Simulation summary

Q: What does GGA-PBEsol give for a (110) slab of TaCu2Al in P4/mmm (4.0 Å film) (remark: doubtful)?
A: The density of states within about 0.2 eV of the Fermi level is 0.734 states/eV per atom.

Task: estimate the GGA-PBEsol result for a (11-20) slab of Ga3AlAs4 in P3m1 (8.0 Å film).
Answer: surface energy 0.62 J/m2

Task: estimate the r²SCAN+rVV10 result for Cs2SrMnBr6 in P-3m1.
Answer: mean electron mass 1.65 m_e

Task: estimate the GGA-PBEsol result for the (010) surface of Ga5PAs3Sb in Imm2 (8.1 Å film).
Answer: ionization energy 4.70 eV

Q: What does r²SCAN give for a S substitutional on N in OsCd2C6N6 in P-31m (1 in 18)?
A: The lattice constant a is 6.452 Å, the lattice constant c is 6.605 Å, the mean distance from the doped site to its nearest neighbour is 1.567 Å and the change in volume per atom is 2.620 %.

Q: What does GGA-PBEsol give for potassium hexafluorostannate in P-3m1?
A: The mean electronic relative permittivity is 2.139, the long-wavelength refractive index (mean over directions) is 1.462 and the birefringence (extraordinary less ordinary index) is -0.012.

Task: estimate the BLYP result for Hf3ZrC3N in Cm.
Answer: density of states within about 0.4 eV of the Fermi level 0.169 states/eV per atom

Task: estimate the GGA-PBEsol result for Mg2Pb2SnS5 in R3m.
Answer: energy of formation -0.86 eV/atom

Q: What does TM give for a neutral Mg-on-Sc antisite defect (site 1 of 2) in MgSc2MoO6 in R3 (40-atom cell, from the pure elements) (remark: doubtful: it includes the strain energy of another functional's geometry)?
A: The defect formation energy is 2.37 eV.

Task: estimate the r²SCAN+rVV10 result for Ge substituting for As in Zr6FeAs2 in P31m (1 in 6).
Answer: substitution energy 0.94 eV

Q: What does r²SCAN give for a neutral P vacancy (5-fold site) in Ca2Ir4ZnP3 in P-4m2 (30-atom cell)?
A: The mean outward shift of the defect site's first shell of neighbours is 0.172 Å and the largest shift of a host atom is 0.670 Å.

Q: What does HSE give for the neutral H interstitial in RbBeF3 in P212121 (40-atom cell)?
A: The largest shift of a host atom is 0.115 Å.